r2SCAN meta-GGA predicts that an O atom (bonded to 2 In and 1 Zn; 2.50 Å from the defect) at an O vacancy holding one H (charge +1; as H on metal; the missing O was bonded to 2 In and 2 Ga; nearest metals Ga at 1.9 Å, In at 2.2 Å, Ga at 2.6 Å, In at 2.8 Å and In at 3.5 Å) in amorphous InGaZnO4 (cooled at 270 K/ps) (remark: not checked against measurements; a learned potential made the glass; without the cell's charged background, about 0.2 eV higher per unit of positive charge; with the core hole its sign may differ) has an initial-state ΔBE(O 1s) vs. the O mean in the defect-free film of -0.09 eV and a defect-induced initial-state shift in the O 1s binding energy of the same atom of 0.23 eV.